Computed values

## MgCd4Se5 (R3m, No. 160)
PET-MAD-S 1.6 (machine-learned potential) results
Voigt–Reuss–Hill shear modulus: 16.01 GPa
isotropic Young's modulus in the Voigt–Reuss–Hill (VRH) scheme: 43.23 GPa
elastic stiffness constant C11: 73.85 GPa
elastic stiffness constant C12: 37.66 GPa
elastic stiffness constant C13: 32.70 GPa
elastic stiffness constant C33: 79.86 GPa

## Sc2B3C (Imm2, No. 44)
PET-OMAD-S (machine-learned potential) results
Voigt–Reuss–Hill shear modulus: 203.7 GPa
isotropic Young's modulus in the Voigt–Reuss–Hill (VRH) scheme: 456.3 GPa
Poisson's ratio (Hill): 0.120
polycrystalline P-wave velocity: 10.84 km s⁻¹
transverse elastic wave velocity in the polycrystal: 7.119 km s⁻¹
Debye temperature from elastic constants: 1106 K

## CuScCl4 (I-4, No. 82)
vdW-DF-cx results
Voigt–Reuss–Hill shear modulus: 6.25 GPa
isotropic Young's modulus in the Voigt–Reuss–Hill (VRH) scheme: 16.17 GPa
elastic stiffness constant C11: 17.25 GPa
elastic stiffness constant C12: 9.29 GPa
elastic stiffness constant C13: 11.42 GPa

## InSnO2 (R-3m, No. 166)
SevenNet-0 (machine-learned potential) results
Voigt–Reuss–Hill shear modulus: 30.66 GPa
isotropic Young's modulus in the Voigt–Reuss–Hill (VRH) scheme: 83.62 GPa
elastic stiffness constant C11: 153.3 GPa
elastic stiffness constant C12: 79.08 GPa
elastic stiffness constant C13: 60.43 GPa
elastic stiffness constant C33: 218.4 GPa

## Pt3CuAl2 (P3m1, No. 156)
EAM (force field) results
remark: doubtful: it relaxed to a cell whose proportions differ from the given one's by over 8%
Voigt–Reuss–Hill shear modulus: 46.63 GPa
isotropic Young's modulus in the Voigt–Reuss–Hill (VRH) scheme: 128.1 GPa
elastic stiffness constant C11: 275.2 GPa
elastic stiffness constant C12: 171.0 GPa
elastic stiffness constant C13: 119.5 GPa
elastic stiffness constant C33: 194.5 GPa

## W3Fe (R-3m, No. 166)
PET-OMat-S (machine-learned potential) results
Voigt–Reuss–Hill shear modulus: 78.95 GPa
isotropic Young's modulus in the Voigt–Reuss–Hill (VRH) scheme: 213.6 GPa
Poisson's ratio (Hill): 0.352
polycrystalline P-wave velocity: 4.510 km s⁻¹
transverse elastic wave velocity in the polycrystal: 2.153 km s⁻¹
Debye temperature from elastic constants: 293.6 K

## Pb3CdTe4 (Cmmm, No. 65)
GGA-PBEsol results
Voigt–Reuss–Hill shear modulus: 21.32 GPa
isotropic Young's modulus in the Voigt–Reuss–Hill (VRH) scheme: 55.56 GPa
Poisson's ratio (Hill): 0.303
polycrystalline P-wave velocity: 3.046 km s⁻¹
transverse elastic wave velocity in the polycrystal: 1.619 km s⁻¹
Debye temperature from elastic constants: 170.1 K

## In3AlSbAs3 (Amm2)
PET-OMat-S (machine-learned potential) results
Voigt–Reuss–Hill shear modulus: 25.80 GPa
isotropic Young's modulus in the Voigt–Reuss–Hill (VRH) scheme: 65.75 GPa
Poisson's ratio (Hill): 0.274
Vickers hardness predicted by an empirical model: 3.895 GPa
polycrystalline P-wave velocity: 4.065 km s⁻¹
transverse elastic wave velocity in the polycrystal: 2.267 km s⁻¹

## AgCuIn4 (P4/mmm, No. 123)
MACE-MPA-0 (machine-learned potential) results
Voigt–Reuss–Hill shear modulus: 16.34 GPa
isotropic Young's modulus in the Voigt–Reuss–Hill (VRH) scheme: 44.13 GPa
elastic stiffness constant C11: 72.12 GPa
elastic stiffness constant C12: 38.20 GPa
elastic stiffness constant C13: 38.89 GPa
elastic stiffness constant C33: 66.14 GPa

## KRb3Br2Cl2F4 (Amm2, No. 38)
GGA-PBEsol results
Voigt–Reuss–Hill shear modulus: 8.26 GPa
isotropic Young's modulus in the Voigt–Reuss–Hill (VRH) scheme: 21.92 GPa
highest Gamma-point phonon wavenumber of the calculated cell: 359.6 cm-1
formation energy referenced to the Amm2 phases of KRb3Cl4F4 and KRb3Br4F4: -4.834 meV/atom
Poisson's ratio (Hill): 0.327
polycrystalline P-wave velocity: 3.086 km s⁻¹

## Sr2AuP (R-3m)
PET-MAD-S 1.6 (machine-learned potential) results
Voigt–Reuss–Hill shear modulus: 20.83 GPa
isotropic Young's modulus in the Voigt–Reuss–Hill (VRH) scheme: 53.27 GPa
relative energy E_rel (reference: Fm-3m structure): 7.44 meV/atom
Poisson's ratio (Hill): 0.279
polycrystalline P-wave velocity: 3.578 km s⁻¹
transverse elastic wave velocity in the polycrystal: 1.981 km s⁻¹

## CsClF (I4/mmm)
GGA-PBEsol results
Voigt–Reuss–Hill shear modulus: 8.38 GPa
isotropic Young's modulus in the Voigt–Reuss–Hill (VRH) scheme: 22.12 GPa
elastic stiffness constant C11: 28.64 GPa
elastic stiffness constant C12: 16.37 GPa
elastic stiffness constant C13: 11.11 GPa

## TePI (P3m1, No. 156)
PET-MAD-S 1.6+D3(BJ) (machine-learned potential) results
Voigt–Reuss–Hill shear modulus: 15.86 GPa
isotropic Young's modulus in the Voigt–Reuss–Hill (VRH) scheme: 39.64 GPa
elastic stiffness constant C11: 66.41 GPa
elastic stiffness constant C12: 20.88 GPa
elastic stiffness constant C13: 10.15 GPa
elastic stiffness constant C33: 36.24 GPa

## LaRhSi2 (R-3m, No. 166)
PET-OMAD-S (machine-learned potential) results
Voigt–Reuss–Hill shear modulus: 48.87 GPa
isotropic Young's modulus in the Voigt–Reuss–Hill (VRH) scheme: 128.5 GPa
elastic stiffness constant C11: 204.7 GPa
elastic stiffness constant C12: 109.9 GPa
elastic stiffness constant C13: 66.01 GPa
elastic stiffness constant C33: 166.7 GPa

## TiSn3S6Se2 (C2/m, No. 12)
PET-OMat-S (machine-learned potential) results
Voigt–Reuss–Hill shear modulus: 24.78 GPa
isotropic Young's modulus in the Voigt–Reuss–Hill (VRH) scheme: 60.93 GPa
Poisson's ratio (Hill): 0.229
polycrystalline P-wave velocity: 4.048 km s⁻¹
transverse elastic wave velocity in the polycrystal: 2.399 km s⁻¹
Debye temperature from elastic constants: 273.3 K

## LuIn3GaN5 (R3m, No. 160)
PET-OMAD-S (machine-learned potential) results
Voigt–Reuss–Hill shear modulus: 47.58 GPa
isotropic Young's modulus in the Voigt–Reuss–Hill (VRH) scheme: 127.8 GPa
elastic stiffness constant C11: 212.6 GPa
elastic stiffness constant C12: 98.61 GPa
elastic stiffness constant C13: 87.35 GPa
elastic stiffness constant C33: 246.5 GPa

## Rb2PdH2 (I4/mmm, No. 139)
PET-OMat-S (machine-learned potential) results
Voigt–Reuss–Hill shear modulus: 7.74 GPa
isotropic Young's modulus in the Voigt–Reuss–Hill (VRH) scheme: 19.49 GPa
elastic stiffness constant C11: 27.55 GPa
elastic stiffness constant C12: 8.44 GPa
elastic stiffness constant C13: 5.12 GPa
elastic stiffness constant C33: 29.34 GPa

## BaO (F-43m, No. 216)
GGA-PBEsol results
Voigt–Reuss–Hill shear modulus: 9.78 GPa
isotropic Young's modulus in the Voigt–Reuss–Hill (VRH) scheme: 27.67 GPa
energy difference ΔE vs. the rock salt (B1) structure: 66.31 meV/atom
Poisson's ratio (Hill): 0.415
polycrystalline P-wave velocity: 3.649 km s⁻¹
experiment: BaO (Fm-3m): shear modulus = 36.7 GPa; BaO (rock salt, Fm-3m): Poisson's ratio = 0.256 (single crystal, 298 K, Hill average from single-crystal constants, ultrasonic pulse), longitudinal speed of sound = 4.489 km/s (280 K, adiabatic, Hill average of single-crystal constants, ultrasonic pulse)

## Cs2SrSe2O8 (R-3m)
GGA-PBEsol results
Voigt–Reuss–Hill shear modulus: 12.75 GPa
isotropic Young's modulus in the Voigt–Reuss–Hill (VRH) scheme: 33.84 GPa
elastic stiffness constant C11: 51.66 GPa
elastic stiffness constant C12: 34.01 GPa
elastic stiffness constant C13: 19.28 GPa
elastic stiffness constant C33: 48.40 GPa

## Sn2PbSi (C2, No. 5)
PET-MAD-S 1.6 (machine-learned potential) results
Voigt–Reuss–Hill shear modulus: 22.30 GPa
isotropic Young's modulus in the Voigt–Reuss–Hill (VRH) scheme: 57.34 GPa
Poisson's ratio (Hill): 0.286
polycrystalline P-wave velocity: 3.506 km s⁻¹
transverse elastic wave velocity in the polycrystal: 1.920 km s⁻¹
Debye temperature from elastic constants: 199.8 K

## Cd2SrO3 (P-3m1, No. 164)
PET-OMAD-S (machine-learned potential) results
Voigt–Reuss–Hill shear modulus: 40.94 GPa
isotropic Young's modulus in the Voigt–Reuss–Hill (VRH) scheme: 109.9 GPa
elastic stiffness constant C11: 178.5 GPa
elastic stiffness constant C12: 92.95 GPa
elastic stiffness constant C13: 83.88 GPa
elastic stiffness constant C33: 163.9 GPa

## In2SSe2 (R-3m, No. 166)
rVV10 results
Voigt–Reuss–Hill shear modulus: 17.74 GPa
isotropic Young's modulus in the Voigt–Reuss–Hill (VRH) scheme: 46.26 GPa
elastic stiffness constant C11: 87.90 GPa
elastic stiffness constant C12: 39.64 GPa
elastic stiffness constant C13: 21.23 GPa
elastic stiffness constant C33: 43.63 GPa

## IrPtNiSi3 (R3m, No. 160)
PET-OMat-S (machine-learned potential) results
Voigt–Reuss–Hill shear modulus: 25.38 GPa
isotropic Young's modulus in the Voigt–Reuss–Hill (VRH) scheme: 71.76 GPa
elastic stiffness constant C11: 168.4 GPa
elastic stiffness constant C12: 130.1 GPa
elastic stiffness constant C13: 109.1 GPa
elastic stiffness constant C33: 213.3 GPa

## NaAl2S3I (Cm)
PET-MAD-S 1.6 (machine-learned potential) results
Voigt–Reuss–Hill shear modulus: 10.20 GPa
isotropic Young's modulus in the Voigt–Reuss–Hill (VRH) scheme: 27.24 GPa
Poisson's ratio (Hill): 0.335
polycrystalline P-wave velocity: 3.914 km s⁻¹
transverse elastic wave velocity in the polycrystal: 1.950 km s⁻¹
Debye temperature from elastic constants: 218.4 K